* KZnAlN2 (potassium zinc aluminum nitride) (space group P3m1): r²SCAN calculated energy band gap 1.11 eV
* NaCl-type CdS: r²SCAN effective mass of electrons 0.23 m_0 [experimental value: CdS (P63mc): electron mass 0.204 m_e]
* Tl2PbZrS4 (thallium lead zirconium sulfide) (space group C2/c): r²SCAN effective mass of electrons 0.37 m_0
* CuZnTeI (space group R3m): PBE ρ 5.48 g/cm^3, ΔE vs. competing phases 63 meV/atom, atomization energy per atom 2.39 eV atom⁻¹